{"compound": "baddeleyite (ZrO2)", "system": "substitutional fluorine on the oxygen site neighboring substitutional germanium on the zirconium site, charge +1, on the O site with 3 Zr at 2.05 to 2.16 Å, atom: Zr with 6 O at 2.04 to 2.25 Å and 1 F at 2.20 Å, 2.2 Å from the defect", "method": "DFT-r2SCAN", "ground-state q_Bader(Zr) [e]": 2.68, "Δq_Bader(Zr) relative to the pristine bulk [e]": 0.01}